Relaxed structures from a DFT study of interstitial H near the interface of HfO2 on Ga-terminated GaAs(001)

They can include metastable forms and reference structures, such as a clean host or a free molecule. Learned potentials proposed many of the starting structures, and made any amorphous part.

A periodic cell (As80Ga96H5Hf76O174, net moment 1 μB), relaxed in HSE06:
431
Lattice="11.3358 11.3358 0 -11.3358 11.3358 0 0.2078 -0.655 27.7449" pbc="T T T"
Ga -5.804 8.305 0.223
Ga 5.516 8.313 0.231
Ga -7.956 10.854 0.206
Ga 3.37 10.865 0.204
Ga -3.006 11.702 0.21
Ga 8.306 11.694 0.234
Ga -0.265 3.047 0.372
Ga -5.413 14.02 0.432
Ga 5.921 14.015 0.43
Ga -0.271 14.389 0.365
Ga 2.517 16.843 0.422
Ga 2.521 5.539 0.453
Ga 0.414 8.155 0.571
Ga 0.416 19.488 0.572
Ga -2.638 5.569 0.77
Ga -2.644 16.915 0.767
As -4.065 9.762 1.462
As 7.191 9.776 1.535
As -1.392 1.365 1.749
As 4.212 6.888 1.749
As -6.975 12.613 1.659
As 4.351 12.621 1.658
As 4.23 18.146 1.683
As -9.647 9.817 1.766
As 1.678 9.825 1.758
As -1.401 12.718 1.751
As -4.166 4.134 1.937
As 1.359 4.059 1.898
As 1.342 15.406 1.9
As -4.179 15.49 1.941
As -1.19 7.026 2.007
As -1.206 18.378 2.009
Ga -5.422 11.182 2.97
Ga -11.207 11.244 3.095
Ga 5.804 11.176 3.075
Ga 0.126 11.254 3.076
Ga -5.624 5.586 3.219
Ga 5.699 5.609 3.224
Ga 2.915 8.346 3.247
Ga -2.728 8.517 3.161
Ga 8.587 8.528 3.17
Ga -8.403 13.995 3.169
Ga 2.922 14.001 3.152
Ga 2.916 19.579 3.156
Ga -2.735 2.709 3.293
Ga -2.746 14.063 3.297
Ga 0.117 5.542 3.397
Ga 0.105 16.898 3.401
As -6.624 9.467 4.216
As 1.452 1.334 4.595
As -4.112 6.986 4.565
As 7.167 7.042 4.577
As 4.365 9.812 4.571
As -1.288 9.884 4.58
As -4.184 12.592 4.601
As 1.498 12.625 4.583
As 7.156 12.596 4.605
As -7.027 15.474 4.601
As 4.312 15.463 4.597
As -1.299 21.224 4.589
As -1.354 4.13 4.714
As 1.543 6.98 4.729
As -1.358 15.477 4.72
As 1.549 18.327 4.734
H -7.654 10.434 5.231
Ga -2.77 5.571 6.049
Ga -5.493 8.342 6.031
Ga 0.076 8.431 6.043
Ga 5.758 8.423 6.025
Ga 2.921 11.205 6.004
Ga -2.721 11.251 6.031
Ga 8.608 11.257 6.047
Ga 0.105 14.041 6.046
Ga -5.593 14.057 6.005
Ga 5.76 14.058 6.008
Ga 0.07 19.782 6.048
Ga 0.083 2.727 6.064
Ga 2.95 5.548 6.096
Ga -2.801 16.935 6.05
Ga 2.958 16.878 6.085
Ga -8.611 11.37 6.217
As -1.356 7.012 7.437
As -4.167 9.842 7.426
As 7.175 9.832 7.434
As 4.34 12.641 7.407
As 1.514 15.46 7.449
As -1.356 18.345 7.435
As -1.33 1.328 7.495
As 1.507 4.135 7.464
As -4.191 4.156 7.474
As -6.98 7.009 7.469
As 4.366 6.999 7.476
As 1.502 9.825 7.477
As -7.01 12.706 7.472
As -1.319 12.656 7.476
As -4.192 15.485 7.469
As -9.922 9.831 7.567
Ga 0.067 5.57 8.822
Ga -2.777 8.422 8.849
Ga -5.593 11.258 8.848
Ga 5.757 11.253 8.846
Ga 2.966 14.067 8.838
Ga 0.071 16.895 8.81
Ga -2.748 2.748 8.905
Ga 2.957 2.781 8.892
Ga -5.585 5.597 8.912
Ga 5.757 5.59 8.917
Ga -8.423 8.41 8.907
Ga 2.92 8.398 8.899
Ga 8.56 8.414 8.856
Ga 0.081 11.24 8.912
Ga -2.737 14.077 8.892
Ga 0.019 -0.083 8.981
As 1.556 1.352 10.278
As -1.321 4.196 10.299
As 4.331 4.184 10.333
As 1.49 6.92 10.259
As -4.164 7.037 10.312
As 7.174 7.032 10.318
As -1.407 9.829 10.282
As 4.363 9.846 10.285
As 9.889 9.824 10.326
As -6.978 9.85 10.291
As -4.174 12.646 10.289
As 7.157 12.646 10.3
As 1.568 12.676 10.259
As -1.318 15.527 10.291
As 4.326 15.491 10.294
As 1.485 18.251 10.252
Ga 0.005 8.329 11.581
Ga 0.204 14.14 11.64
Ga 0.001 19.659 11.585
Ga 0.196 2.813 11.658
Ga -2.736 5.629 11.714
Ga -5.572 8.466 11.749
Ga -8.378 11.284 11.71
Ga 2.965 11.278 11.704
Ga -5.566 14.086 11.702
Ga 5.763 14.089 11.698
Ga 2.879 16.858 11.74
Ga -2.732 16.959 11.714
Ga 2.881 5.544 11.768
Ga 5.763 8.466 11.753
Ga -2.86 11.18 11.776
Ga 8.449 11.181 11.807
As -1.257 1.353 12.905
As -9.836 9.707 12.866
As 1.503 9.709 12.866
As -1.249 12.687 12.895
As -7.008 7.001 13.045
As -4.165 4.231 13.121
As 4.333 7.015 13.067
As -4.16 15.564 13.124
As -1.379 7.03 13.176
As -6.962 12.722 13.176
As 4.372 12.723 13.174
As -1.381 18.36 13.181
As 1.508 4.132 13.278
As -4.282 9.812 13.343
As 1.509 15.461 13.266
As 7.038 9.809 13.364
Ga -0.181 10.884 14.069
Ga 11.152 10.884 14.072
Ga -2.739 2.646 14.262
Ga -2.731 13.978 14.257
Ga 2.782 8.311 14.405
Ga 2.783 19.635 14.391
Ga 5.58 5.502 14.493
Ga 0.264 5.861 14.524
Ga 5.573 16.838 14.487
Ga 0.267 17.19 14.52
Ga 3.264 3.005 14.655
Ga -2.651 8.51 14.707
Ga 8.684 8.509 14.712
Ga -5.328 11.678 14.681
Ga 5.999 11.68 14.689
Ga 3.261 14.34 14.652
O -3.741 12.609 14.913
O 7.585 12.614 14.919
O -1.531 9.961 14.956
O 9.803 9.96 14.959
O 1.649 6.987 15.091
O 1.648 18.319 15.088
O 4.295 4.404 15.316
O 4.289 15.742 15.313
H -7.97 9.278 15.443
H 3.348 9.294 15.461
O -10.786 11.219 15.736
O 0.551 11.219 15.733
O -2.302 2.984 16.057
O -2.297 14.317 16.052
O -5.394 6.098 16.195
O 5.947 6.095 16.203
O -8.22 13.374 16.175
O 3.114 13.374 16.171
O -0.255 5.454 16.279
O -0.252 16.786 16.274
O -3.114 7.808 16.384
O 8.222 7.809 16.39
O -0.42 8.13 16.501
O -5.514 12.187 16.477
O 5.818 12.187 16.484
O -0.421 19.466 16.503
O -5.836 9.117 16.843
O 5.499 9.117 16.846
Hf -0.864 10.192 16.954
Hf 10.472 10.194 16.957
Hf -9.684 12.262 17.023
Hf 1.652 12.262 17.02
Hf -3.512 12.797 17.019
Hf 7.821 12.798 17.024
O 0.77 2.777 17.136
O 0.768 14.113 17.138
Hf 1.431 7.024 17.152
O 3.494 7.268 17.189
O -8.019 11.126 17.167
O 3.317 11.127 17.172
O -2.58 11.152 17.211
O 8.755 11.155 17.213
Hf 1.428 18.363 17.15
O 3.491 18.606 17.188
Hf -0.932 3.831 17.29
Hf 4.236 5.257 17.27
Hf -0.933 15.168 17.288
Hf 4.233 16.595 17.266
Hf -4.937 7.575 17.515
Hf 6.398 7.576 17.521
O 2.207 5.145 17.633
O 2.205 16.483 17.63
O 1.708 8.988 17.798
O 1.708 20.327 17.799
Hf -1.6 7.329 17.888
Hf -7.533 9.338 17.888
Hf 3.802 9.338 17.89
Hf -1.601 18.669 17.892
Hf -6.79 12.716 17.955
Hf 4.544 12.717 17.961
O 0.035 0.292 18.191
O 0.035 11.627 18.186
O -2.07 5.313 18.314
O -7.263 14.809 18.271
O 4.07 14.81 18.268
O -2.071 16.651 18.313
O -2.181 2.34 18.579
O -4.794 13.296 18.639
O 6.541 13.296 18.645
O -2.179 13.677 18.572
O -5.984 6.053 18.723
O 5.353 6.05 18.728
O -1.034 9.159 18.74
O -1.034 20.498 18.744
Hf 1.988 3.55 18.85
Hf 1.986 14.888 18.846
O 0.214 6.947 18.866
O -3.413 7.794 18.913
O 7.922 7.798 18.918
O 0.213 18.284 18.866
O -8.854 12.864 18.955
O 2.481 12.865 18.954
O -0.074 3.848 19.196
O -6.431 11.149 19.172
O 4.905 11.15 19.178
O -0.076 15.188 19.194
O -6.303 8.441 19.365
O 5.036 8.438 19.366
Hf 0.879 8.959 19.667
Hf 0.881 20.296 19.67
Hf -0.746 12.473 19.848
Hf -0.746 1.136 19.854
O 2.544 7.313 20.068
O -8.62 10.062 20.057
O 2.717 10.059 20.052
O 2.541 18.655 20.069
Hf -1.714 4.697 20.197
Hf -1.716 16.037 20.196
Hf -3.681 13.456 20.299
Hf 7.654 13.452 20.304
O -2.506 11.79 20.432
O 8.829 11.788 20.442
Hf -6.817 6.743 20.541
Hf 4.52 6.739 20.545
O 2.283 4.58 20.584
O 2.28 15.921 20.578
O 0.22 10.74 20.667
O 0.219 22.076 20.674
O -3.622 4.106 20.841
Hf -6.463 9.973 20.802
Hf 4.872 9.97 20.804
O -3.622 15.444 20.843
Hf -3.411 8.038 20.856
Hf 7.922 8.04 20.861
O 0.797 1.867 21.055
O -1.603 2.744 21.091
O -2.072 6.525 21.108
Hf 2.294 11.753 21.148
O 0.797 13.205 21.05
O -1.603 14.082 21.085
O -2.076 17.863 21.113
Hf -9.044 11.751 21.157
O 5.037 4.744 21.316
O -4.56 9.686 21.29
O 6.774 9.687 21.3
O 5.036 16.081 21.307
O -4.889 6.791 21.356
O 6.448 6.789 21.361
O -0.183 5.083 21.543
Hf 1.452 6.383 21.495
O 0.456 8.172 21.52
O -0.185 16.423 21.541
Hf 1.449 17.721 21.496
O 0.453 19.51 21.523
O -2.088 9.385 21.63
O 9.246 9.385 21.639
O -7.847 13.503 21.723
O 3.493 13.504 21.709
O -4.599 12.49 21.804
O 6.732 12.487 21.811
O -6.948 8.331 21.962
O 4.389 8.328 21.965
O -7.19 11.251 22.143
O 4.143 11.251 22.139
Hf 3.398 4.054 22.236
Hf 3.397 15.39 22.225
Hf -3.262 10.951 22.265
Hf 8.073 10.95 22.276
Hf -4.654 4.955 22.428
O 3.229 6.205 22.437
Hf -0.066 14.466 22.442
Hf -4.651 16.291 22.436
O 3.229 17.541 22.435
Hf -0.065 3.126 22.45
Hf -0.267 9.846 22.624
Hf -0.268 21.181 22.632
O -9.719 10.734 22.764
O 1.618 10.734 22.755
Hf -1.297 6.305 23.095
Hf -1.3 17.644 23.098
O 1.642 3.88 23.232
O -1.439 11.504 23.164
O 9.897 11.504 23.175
O 1.643 15.219 23.223
O -3.354 6.253 23.337
O -3.357 17.594 23.349
Hf -6.62 12.788 23.393
Hf 4.724 12.792 23.379
O -1.42 4.238 23.546
O 0.688 6.427 23.528
O -1.425 15.576 23.539
O 0.685 17.763 23.528
O -4.973 14.38 23.577
O 6.371 14.381 23.572
O -1.226 8.314 23.734
O -1.227 19.651 23.742
Hf -7.182 7.631 23.856
Hf 4.158 7.63 23.86
O 0.337 1.97 24.026
O 0.338 13.305 24.012
O -5.76 5.626 24.054
O 5.575 5.629 24.06
O -3.698 10.269 24.073
O 7.643 10.263 24.086
O 3.911 3.398 24.2
O 3.918 14.734 24.184
O -6.985 9.763 24.43
O 4.354 9.765 24.425
O 2.309 8.289 24.549
O -8.349 12.433 24.504
O 2.989 12.435 24.491
O 2.305 19.623 24.549
O -5.305 7.988 24.576
O 6.031 7.99 24.595
Hf -8.917 10.374 24.709
Hf 2.42 10.377 24.699
O 0.172 10.217 24.773
O 5.895 12.05 24.843
O 0.168 21.554 24.785
O -5.441 12.048 24.851
Hf -0.777 0.702 25.145
Hf 1.925 2.908 25.083
Hf -0.775 12.04 25.13
Hf 1.929 14.237 25.068
O 3.35 6.119 25.231
O 3.35 17.454 25.234
O -2.192 2.151 25.307
O -1.705 6.273 25.285
Hf -3.934 6.523 25.285
Hf -5.17 9.849 25.287
Hf 6.16 9.857 25.294
O -2.191 13.489 25.297
Hf -4.202 13.687 25.33
Hf 7.134 13.688 25.328
O -1.705 17.607 25.29
Hf -3.935 17.858 25.3
Hf 1.404 6.557 25.417
Hf 1.4 17.89 25.418
O -3.566 4.387 25.519
O -3.568 15.723 25.523
Hf -1.476 4.239 25.569
O 0.618 4.562 25.582
Hf -1.427 8.784 25.629
Hf -1.474 15.573 25.565
O 0.615 15.897 25.574
Hf -1.432 20.119 25.639
Hf 4.754 4.69 25.689
Hf 4.753 16.025 25.682
O -3.337 8.343 26.105
O 8 8.337 26.131
O -1.749 10.673 26.449
O 0.521 1.787 26.458
O 9.578 10.665 26.474
O 0.513 13.129 26.45
O 0.092 7.903 26.555
O -8.849 10.619 26.624
O 2.486 10.628 26.614
O -5.599 14.399 26.646
O 5.737 14.399 26.644
O 3.09 15.181 26.63
O 0.093 19.238 26.558
O 3.1 3.87 26.658
O -5.467 6.227 26.686
O 5.858 6.227 26.706
O -6.243 9.257 27.181
O 5.085 9.264 27.181
O -4.012 12.272 27.214
O 7.31 12.254 27.212
H -3.093 5.909 27.495
O 1.779 6.297 27.518
H -3.102 17.257 27.496
O 1.771 17.62 27.519
O -1.294 3.724 27.577
O -1.302 15.068 27.576

A periodic cell (As80Ga96H5Hf76O174, charge -1), relaxed in HSE06:
431
Lattice="11.3358 11.3358 0 -11.3358 11.3358 0 0.2078 -0.655 27.7449" pbc="T T T"
Ga -5.818 8.317 0.235
Ga 5.513 8.318 0.235
Ga -7.964 10.864 0.217
Ga 3.371 10.865 0.211
Ga -3.031 11.702 0.231
Ga 8.308 11.708 0.24
Ga -0.274 3.055 0.379
Ga -5.426 14.022 0.439
Ga 5.921 14.024 0.44
Ga -0.272 14.392 0.374
Ga 2.512 5.536 0.461
Ga 2.518 16.879 0.452
Ga 0.408 8.154 0.577
Ga 0.409 19.503 0.574
Ga -2.645 5.581 0.768
Ga -2.646 16.918 0.77
As -4.125 9.776 1.518
As 7.19 9.78 1.531
As 4.21 6.891 1.746
As -6.998 12.635 1.657
As 4.352 12.623 1.659
As -1.403 12.717 1.749
As 4.215 18.212 1.738
As -1.391 1.372 1.752
As -9.673 9.838 1.755
As 1.679 9.823 1.76
As 1.354 4.055 1.903
As -4.176 4.153 1.942
As 1.345 15.411 1.9
As -4.182 15.492 1.939
As -1.203 7.037 2.011
As -1.209 18.382 2.007
Ga -5.519 11.189 3.034
Ga 5.808 11.18 3.078
Ga -11.156 11.316 3.134
Ga 0.126 11.252 3.077
Ga -5.627 5.611 3.228
Ga 5.691 5.606 3.226
Ga -2.748 8.518 3.172
Ga 8.589 8.538 3.17
Ga -8.469 13.94 3.212
Ga 2.925 14.004 3.154
Ga 2.906 19.679 3.215
Ga -2.732 2.724 3.289
Ga 2.914 8.343 3.251
Ga -2.749 14.062 3.296
Ga 0.105 5.539 3.393
Ga 0.106 16.901 3.4
As -6.922 9.776 4.47
As -4.154 7.03 4.583
As 7.168 7.042 4.571
As 4.367 9.811 4.569
As -1.289 9.886 4.577
As -4.182 12.597 4.599
As 1.498 12.627 4.582
As 7.164 12.599 4.601
As -7.039 15.466 4.579
As 4.312 15.468 4.592
As -1.29 21.237 4.565
As -1.333 4.111 4.725
As 1.542 6.974 4.726
As -9.703 12.477 4.705
As -1.357 15.477 4.716
As 1.546 18.327 4.728
Ga 0.174 2.636 5.978
Ga -2.777 5.583 6.03
Ga -5.59 8.437 6.016
Ga 0.077 8.43 6.036
Ga 5.763 8.42 6.024
Ga 2.923 11.206 6.002
Ga -2.719 11.252 6.034
Ga 8.624 11.253 6.038
Ga 0.104 14.043 6.047
Ga -5.569 14.091 5.987
Ga 5.763 14.06 6
Ga 0.048 19.771 6.027
Ga 2.957 5.535 6.089
Ga -2.795 16.938 6.05
Ga 2.957 16.879 6.087
Ga -8.003 10.807 6.413
As 1.497 4.117 7.432
As -1.353 7.007 7.429
H -7.043 9.844 7.368
As -4.149 9.838 7.421
As 7.182 9.832 7.427
As 4.344 12.643 7.403
As -6.954 12.744 7.447
As 1.513 15.46 7.448
As -1.355 18.339 7.434
As -1.31 1.339 7.464
As -4.182 4.155 7.464
As -6.972 6.988 7.464
As 4.367 6.995 7.469
As 1.503 9.824 7.473
As -1.317 12.659 7.477
As -4.176 15.495 7.47
As 1.403 21.13 7.522
Ga 2.953 2.769 8.849
Ga 0.073 5.554 8.797
Ga -2.771 8.421 8.838
Ga 8.568 8.414 8.85
Ga -5.585 11.264 8.824
Ga 5.764 11.251 8.839
Ga 2.969 14.069 8.835
Ga 0.079 16.898 8.819
Ga 0.044 -0.082 8.925
Ga -2.729 2.744 8.879
Ga -5.581 5.587 8.901
Ga 5.761 5.588 8.912
Ga -8.42 8.412 8.873
Ga 2.923 8.394 8.892
Ga 0.081 11.239 8.909
Ga -2.735 14.074 8.901
As 1.493 6.908 10.246
As 1.571 1.339 10.257
As -1.314 4.192 10.29
As 4.334 4.163 10.311
As -4.162 7.036 10.305
As 7.18 7.031 10.315
As -1.401 9.824 10.284
As 4.368 9.843 10.28
As 9.922 9.823 10.3
As -6.97 9.85 10.28
As -4.158 12.637 10.3
As 7.172 12.645 10.286
As 1.573 12.674 10.258
As -1.311 15.525 10.294
As 4.334 15.486 10.296
As 1.503 18.241 10.258
Ga 0.209 2.802 11.636
Ga 0.012 8.319 11.573
Ga 0.21 14.138 11.641
Ga 0.016 19.649 11.575
Ga 2.89 5.529 11.747
Ga -2.732 5.628 11.702
Ga -5.573 8.471 11.741
Ga 5.77 8.463 11.747
Ga -8.362 11.273 11.699
Ga 2.971 11.274 11.7
Ga -5.554 14.08 11.692
Ga 5.775 14.081 11.69
Ga 2.882 16.849 11.743
Ga -2.726 16.958 11.712
Ga -2.845 11.184 11.781
Ga 8.472 11.175 11.782
As -1.246 1.35 12.896
As -9.83 9.705 12.863
As 1.511 9.7 12.861
As -1.232 12.684 12.907
As -7 6.996 13.044
As -4.158 4.229 13.117
As 4.337 7.004 13.056
As -4.156 15.563 13.124
As -1.374 7.024 13.174
As -6.955 12.721 13.171
As 4.381 12.718 13.171
As -1.372 18.359 13.179
As 1.515 4.123 13.267
As -4.273 9.809 13.341
As 7.054 9.808 13.35
As 1.517 15.451 13.274
Ga -0.168 10.877 14.071
Ga 11.158 10.879 14.066
Ga -2.729 2.643 14.253
Ga -2.724 13.978 14.256
Ga 2.789 8.3 14.396
Ga 2.788 19.631 14.386
Ga 5.584 5.498 14.49
Ga 0.273 5.852 14.516
Ga 5.579 16.833 14.486
Ga 0.273 17.185 14.518
Ga 3.272 3.001 14.649
Ga -2.646 8.507 14.704
Ga 8.69 8.504 14.706
Ga -5.321 11.676 14.674
Ga 6.011 11.675 14.68
Ga 3.27 14.332 14.653
O -3.736 12.611 14.916
O 7.594 12.614 14.916
O -1.522 9.955 14.96
O 9.807 9.957 14.959
O 1.652 6.982 15.091
O 1.653 18.314 15.09
O 4.298 4.403 15.317
O 4.299 15.734 15.317
H -7.972 9.266 15.451
H 3.357 9.279 15.457
O -10.785 11.22 15.734
O 0.561 11.211 15.739
O -2.293 2.982 16.052
O -2.292 14.316 16.055
O -5.388 6.092 16.198
O 5.949 6.093 16.202
O -8.216 13.375 16.175
O 3.122 13.369 16.177
O -0.246 5.449 16.275
O -0.247 16.784 16.277
O -3.109 7.806 16.387
O 8.226 7.807 16.389
O -0.417 8.127 16.506
O -5.51 12.184 16.474
O 5.825 12.181 16.479
O -0.417 19.464 16.505
O -5.83 9.112 16.842
O 5.503 9.111 16.845
Hf -0.859 10.19 16.956
Hf 10.475 10.192 16.953
Hf -9.681 12.262 17.019
Hf 1.656 12.261 17.025
Hf -3.509 12.796 17.018
Hf 7.827 12.798 17.018
O 0.772 2.776 17.14
O 0.774 14.111 17.14
Hf 1.43 7.022 17.151
O 3.493 7.264 17.189
O -8.018 11.123 17.163
O 3.319 11.122 17.173
O -2.575 11.152 17.212
O 8.76 11.154 17.213
Hf 1.433 18.359 17.15
O 3.496 18.599 17.19
Hf -0.929 3.832 17.288
Hf 4.237 5.254 17.269
Hf -0.928 15.167 17.29
Hf 4.237 16.59 17.268
Hf -4.933 7.57 17.515
Hf 6.403 7.571 17.519
O 2.209 5.143 17.637
O 2.209 16.48 17.636
O 1.71 8.986 17.801
O 1.713 20.322 17.8
Hf -1.599 7.331 17.893
Hf -7.527 9.336 17.882
Hf 3.805 9.332 17.886
Hf -1.597 18.667 17.893
Hf -6.787 12.713 17.95
Hf 4.55 12.714 17.955
O 0.039 0.289 18.188
O 0.038 11.627 18.19
O -2.069 5.313 18.313
O -7.261 14.806 18.271
O 4.074 14.807 18.272
O -2.068 16.649 18.314
O -2.177 2.34 18.574
O -4.793 13.292 18.64
O 6.545 13.297 18.639
O -2.178 13.676 18.576
O -5.98 6.048 18.726
O 5.353 6.05 18.728
O -1.031 9.16 18.744
O -1.03 20.497 18.742
Hf 1.99 3.548 18.852
O 0.214 6.944 18.87
O -3.413 7.795 18.918
O 7.924 7.795 18.92
Hf 1.99 14.886 18.853
O 0.215 18.282 18.868
O -8.851 12.862 18.954
O 2.484 12.863 18.959
O -0.074 3.851 19.195
O -6.43 11.141 19.164
O 4.909 11.148 19.174
O -0.074 15.185 19.197
O -6.304 8.437 19.364
O 5.032 8.438 19.367
Hf 0.883 8.959 19.671
Hf 0.883 20.296 19.67
Hf -0.745 1.136 19.849
Hf -0.746 12.472 19.851
O 2.541 7.317 20.071
O -8.62 10.062 20.059
O 2.717 10.062 20.058
O 2.541 18.651 20.071
Hf -1.715 4.698 20.197
Hf -1.716 16.034 20.198
Hf -3.68 13.453 20.3
Hf 7.657 13.453 20.3
O -2.505 11.787 20.437
O 8.831 11.787 20.436
Hf -6.818 6.74 20.543
Hf 4.518 6.74 20.546
O 2.282 4.582 20.584
O 2.281 15.918 20.585
O 0.219 10.74 20.672
O 0.219 22.077 20.672
O -3.622 4.106 20.844
Hf -6.467 9.971 20.8
Hf 4.87 9.972 20.803
O -3.623 15.442 20.845
Hf -3.415 8.038 20.861
Hf 7.921 8.038 20.863
O 0.796 1.87 21.052
O -1.604 2.744 21.087
O -2.075 6.525 21.112
O 0.796 13.205 21.055
O -1.604 14.08 21.089
O -2.075 17.861 21.113
Hf -9.045 11.753 21.156
Hf 2.291 11.753 21.155
O 5.034 4.744 21.317
O -4.563 9.687 21.293
O 6.773 9.686 21.296
O 5.034 16.08 21.315
O -4.89 6.788 21.359
O 6.445 6.788 21.36
O -0.186 5.083 21.543
Hf 1.447 6.384 21.497
O 0.454 8.174 21.523
O -0.186 16.419 21.544
Hf 1.447 17.72 21.498
O 0.455 19.511 21.522
O -2.091 9.384 21.637
O 9.246 9.385 21.636
O -7.85 13.506 21.723
O 3.486 13.506 21.723
O -4.598 12.489 21.804
O 6.739 12.489 21.805
O -6.949 8.33 21.962
O 4.386 8.33 21.964
O -7.19 11.255 22.137
O 4.145 11.254 22.14
Hf 3.395 4.056 22.24
Hf 3.396 15.393 22.24
Hf -3.265 10.95 22.273
Hf 8.073 10.951 22.272
Hf -0.069 3.126 22.45
Hf -4.655 4.953 22.437
O 3.225 6.207 22.437
Hf -0.068 14.463 22.45
Hf -4.655 16.287 22.439
O 3.225 17.543 22.438
Hf -0.27 9.847 22.632
Hf -0.27 21.183 22.632
O -9.722 10.736 22.762
O 1.615 10.736 22.763
Hf -1.302 6.306 23.1
Hf -1.303 17.643 23.101
O 1.637 3.882 23.23
O -1.442 11.504 23.172
O 9.894 11.505 23.172
O 1.638 15.219 23.23
O -3.36 6.258 23.344
O -3.361 17.593 23.346
Hf -6.625 12.791 23.393
Hf 4.711 12.791 23.394
O -1.427 4.238 23.542
O 0.684 6.427 23.529
O -1.427 15.575 23.543
O 0.682 17.764 23.529
O -4.977 14.376 23.576
O 6.358 14.376 23.576
O -1.227 8.316 23.742
O -1.23 19.652 23.741
Hf -7.187 7.633 23.858
Hf 4.149 7.634 23.86
O 0.333 1.97 24.024
O 0.334 13.307 24.023
O -5.765 5.625 24.059
O 5.572 5.625 24.062
O -3.703 10.267 24.08
O 7.636 10.264 24.079
O 3.907 3.401 24.201
O 3.907 14.736 24.201
O -6.989 9.765 24.422
O 4.347 9.766 24.427
O -8.354 12.437 24.499
O 2.983 12.436 24.501
O 2.3 19.627 24.549
O -5.312 7.988 24.585
O 6.024 7.988 24.586
O 2.299 8.292 24.55
Hf -8.922 10.377 24.71
Hf 2.414 10.378 24.709
O 0.165 10.222 24.783
O 5.89 12.047 24.849
O 0.164 21.558 24.783
O -5.448 12.048 24.852
Hf -0.781 0.706 25.148
Hf 1.919 2.91 25.086
Hf -0.781 12.042 25.144
Hf 1.92 14.247 25.084
O 3.344 6.124 25.23
O 3.345 17.46 25.232
O -2.199 2.152 25.3
O -1.708 6.27 25.286
Hf -3.94 6.523 25.296
Hf -5.183 9.852 25.294
Hf 6.158 9.852 25.294
O -2.198 13.489 25.302
Hf -4.21 13.685 25.337
Hf 7.126 13.686 25.335
O -1.712 17.607 25.287
Hf -3.942 17.858 25.298
Hf 1.396 6.558 25.421
Hf 1.396 17.896 25.422
O -3.573 4.386 25.518
O -3.573 15.722 25.519
Hf -1.482 4.237 25.569
O 0.611 4.563 25.577
Hf -1.435 8.788 25.638
Hf -1.483 15.574 25.57
O 0.611 15.899 25.578
Hf -1.439 20.125 25.637
Hf 4.745 4.694 25.695
Hf 4.748 16.031 25.694
O -3.341 8.34 26.116
O 7.99 8.341 26.121
O 0.51 1.795 26.457
O -1.764 10.671 26.466
O 9.568 10.67 26.469
O 0.512 13.13 26.457
O 0.086 7.905 26.558
O -8.844 10.628 26.619
O 2.483 10.628 26.621
O -5.606 14.404 26.646
O 5.73 14.402 26.647
O 0.082 19.241 26.552
O 3.09 3.874 26.656
O -5.479 6.229 26.699
O 5.853 6.23 26.703
O 3.09 15.208 26.654
O -6.249 9.263 27.174
O 5.082 9.265 27.176
O -4.022 12.275 27.214
O 7.313 12.272 27.213
H -3.1 5.917 27.486
O 1.77 6.294 27.518
H -3.1 17.252 27.485
O 1.765 17.633 27.517
O -1.304 3.733 27.573
O -1.304 15.068 27.576
